First-principles data

## antifluorite K<sub>2</sub>Se
PBEsol+SOC results
electron effective mass: 0.32 electron masses